optB88-vdW gives C$_{2}$CdN$_{4}$Sr [R$\bar{3}$m] (periodic 1/1 multilayer) (remark: doubtful: it includes the strain energy of another functional's geometry) an energy of formation of -0.6 eV/atom.

DFT (PBEsol) gives In3P2As [P-3m1] an energy of formation of 0.0 eV/atom.

PET-OMat-S (machine-learned potential) gives CdPb$_{2}$S$_{4}$Sn [R$\bar{3}$m] an energy of formation of -0.5 eV/atom.

PET-OMat-S (machine-learned potential) predicts that Pb4Se3S [Cm] has an energy of formation of -0.4 eV/atom.